The initial uptake of bis(cyclopentadienyl)ruthenium after the inhibitor butylphosphonic acid (100 Pa; a layer with a one-molecule gap in each cell wherever it stays) on clean Ru(0001) vs. amorphous SiO2 with 4.1 OH/nm² (precursor at 10 Pa) was studied in transition-state theory on rev-vdW-DF2//r²SCAN+rVV10 (no better than guessing on published processes) (remark: this method missed its lab check on sticking probabilities; first steps on ideal surfaces, not a film's selectivity; one patch of a glass that a learned potential made; the slab has a lower form; this approach missed its lab check on selectivity; uptake on Ru(0001) is rough), where its log10 of the uptake rate on Ru(0001) over that on SiO2 (150 °C) equals -1.7 and its log10 of the uptake rate on Ru(0001) over that on SiO2 (250 °C) equals -1.3.